P_Ti at the (101) twin boundary in C54 TiSi2 (A = 0.80 nm² per solute, unit cell set with c > b > a) was studied in DFT-PBEsol (remark: not checked against measurements), where its segregation energy at the most stable site, relative to a substitutional site in bulk TiSi2 (negative = favorable segregation) equals -0.54 eV.
Mo(N(CH3)2)4(NH2)* → Mo(N(CH3)2)4* + NH2* over Mo/N-terminated β-Mo2N(001) was studied in harmonic transition-state theory on r²SCAN+rVV10//rev-vdW-DF2 (remark: the same calculation in rev-vdW-DF2 missed its lab check on barriers; may include the slab's own magnetism), where its log10 k_fwd (s⁻¹) at 200 °C equals 3.1, its log10 k_fwd (s⁻¹) at 300 °C equals 5.0, its log10 k_fwd (s⁻¹) at 400 °C equals 6.3 and its common logarithm of the rate constant of the back reaction in s⁻¹ per site, at 300 °C and unit coverages equals 5.9.